Simulation summary

HSE06 predicts that a Si vacancy with added H near the interface of Si3N4 on Si(001) (1.2 Å into the Si from interface 1) (remark: one site in one model) has a net spin moment of the cell at charge -3 of 0.00 Bohr magnetons, a shortest bond length of the H atom, to Si, charge state -3 of 1.481 Å and an IAO-based partial atomic charge on H at total charge -3 of -0.01 e.
HSE06 gives a C dangling bond (backed by three C, a C on a Si site of the top layer) with added S near the interface of SiO2 on the polar faces of 4H-SiC (model 4) (in the 4H-SiC, 1.1 Å away from interface 1 with SiO2, Si face (0001)) (remark: one site in one model; its depth differs with its charge) a net spin moment of the cell at charge 0 of 1 Bohr magnetons, a shortest bond length of the S atom, to C, charge state 0 of 1.781 Å, an IAO-based partial atomic charge on S at total charge 0 of 0.10 e and a Hirshfeld spin moment of the S atom carrying the most spin, charge state 0 of 0.76 Bohr magnetons.